Computed values

Within HSE12, Ni4AuAl3 [P4/mmm] is found to have a density of states within about 0.2 eV of the Fermi energy of 0.294 states/eV per atom.
Within TM, PtAuO₂ [No. 10] (ε_[001] = -2%, uniaxial) is found to have a density of states within about 0.2 eV of the Fermi energy of 0.381 states/eV per atom.